Simulation summary

the reaction MoO(C2H5)Cl3* + H* → MoOCl3* + C2H6* on Mo(110); rev-vdW-DF2 (remark: this method puts whole depositions too far uphill); reaction energy (each species adsorbed separately): -0.44 eV
amorphous Al2O3 with 7.2 OH/nm², reaction [C4H10N]* + MoO2Cl2 → Cl* + [C4H10N]MoO2Cl at a full inhibitor layer of butylamine (bound by BuNH2 + OH* → C4H10N* + H2O; 3.6 per nm²), 1.11 nm² cell; optB88-vdW//r2SCAN+rVV10 (remark: not checked against measurements; one patch of a glass that a learned potential made; the separated products may be too high; the slab has a lower form); reaction energy (from the separated reactants to the separated products): 0.08 eV
the reaction COH* → OH* + C* on Al-terminated Al3Ti(110); rev-vdW-DF2 (remark: not checked against measurements); reaction energy (each species adsorbed separately): -1.27 eV
splitting of adsorbed SiH into hydrogen and silicon adatoms on the NiSi(111) face with a mixed nickel and silicon termination; RPBE//rev-vdW-DF2 (remark: not checked against measurements); reaction energy (each species adsorbed separately): -0.26 eV
bond-breaking step that turns adsorbed AlClI into adsorbed AlI plus chlorine adatom on Al/Ir-terminated IrAl(110); r2SCAN+rVV10//rev-vdW-DF2 (remark: this method puts whole depositions too far uphill); reaction energy (each species adsorbed separately): 0.30 eV
reaction Al(CH3CH(CH2)CH3)(acac)* → Al(acac)* + CH3CH(CH2)CH3* on Al-terminated θ-CuAl2(001), acac: acetylacetonate; optB88-vdW//rev-vdW-DF2 (remark: this method puts whole depositions too far uphill; the surface itself rearranges); reaction energy (each species adsorbed separately): 0.73 eV
SiCl2I* → SiCl2* + I* on the Si-terminated NiSi2(111) surface; RPBE//rev-vdW-DF2 (remark: not checked against measurements); reaction energy (each species adsorbed separately): -0.08 eV
(CH3)3CNH* → (CH3)3CN* + H* on the Al-terminated Al3Ta(110) surface; optB88-vdW//rev-vdW-DF2 (remark: not checked against measurements); reaction energy (each species adsorbed separately): 0.29 eV
Cu2O(100) with 5.6×10¹⁴ cm⁻² bridging OH (copper native oxide model), reaction MoF6 → MoF5* + F*, 1.43 nm² cell; r2SCAN+rVV10 (remark: not checked against measurements); reaction energy (from the separated reactants to the adsorbed products): -1.34 eV
Me-amd* + CH3OH* → HMe-amd* + CH3O* on the Ir(111) surface, HMe-amd: N,N'-dimethylacetamidine, Me-amd: N,N'-dimethylacetamidinate; rev-vdW-DF2 (remark: not checked against measurements); reaction energy (each species adsorbed separately): 0.30 eV
bare Cu(111), reaction SiMe3(NMe2) → C5H14NSi* + H* (by C-H scission; SiMe3(NMe2) = (dimethylamino)trimethylsilane), 0.88 nm² cell; r2SCAN+rVV10 (remark: not checked against measurements); reaction energy (from the separated reactants to the adsorbed products): -0.37 eV
surface reaction SiH4_ads + F_ads → SiH3_ads + HF_ads on Si-terminated tetragonal MoSi2(112); RPBE//rev-vdW-DF2 (remark: not checked against measurements); reaction energy (each species adsorbed separately): 0.83 eV
CH3OH* → CH2OH* + H* on Ru(10-15); r2SCAN+rVV10//rev-vdW-DF2 (remark: not checked against measurements); reaction energy (each species adsorbed separately): -0.52 eV
amorphous organosilicate dielectric (SiCOH) with a CH2 bridge fraction of 0.25 (model composition Si32C16O48H32), reaction Si-C + HF → Si-F + H-C of one molecule with one Si-C bond, lowest found in a search over such bonds; PBE0-D3(BJ) on r2SCAN+rVV10 geometries (remark: the same calculation in r2SCAN+rVV10 missed its lab check on reaction energies; the glass is a bond-switching model); reaction energy (from the free gas and the empty glass, negative if favourable): -1.61 eV
elementary step C2H6* → 2CH3* on silicon-terminated IrSi(011) (indexed with b < a < c); r2SCAN+rVV10//rev-vdW-DF2 (remark: not checked against measurements); reaction energy (each species adsorbed separately): -1.23 eV
AlI* and N(CH3)2* formation from Al(N(CH3)2)I* on the Al3Sc(111) surface terminated by aluminum and scandium; rev-vdW-DF2 (remark: this method puts whole depositions too far uphill); reaction energy (each species adsorbed separately): 0.38 eV